According to LAK on r2SCAN geometries, an O atom (bonded to 3 In and 1 Ga; 3.99 Å from the defect) at interstitial H (charge +1; as a hydroxyl; nearest metals Ga at 2.3 Å, Ga at 2.3 Å, Zn at 2.5 Å, In at 2.9 Å and In at 3.0 Å) in a-InGaZnO₄ at a low density of 5.53 g/cm³ (remark: such values missed their lab check; a learned potential made the glass; includes a lasting rearrangement of the glass) has a quadrupole coupling C_Q of ¹⁷O of -1.99 MHz.
According to LAK on r2SCAN geometries, an O atom (bonded to 3 In and 1 Zn at 1.89 to 2.19 Å) in amorphous In-Ga-Zn oxide (In:Ga:Zn = 2:1:1) (defect-free, quenched sample 7) (remark: such values missed their lab check; a learned potential made the glass) has a quadrupole coupling C_Q of ¹⁷O of 1.47 MHz.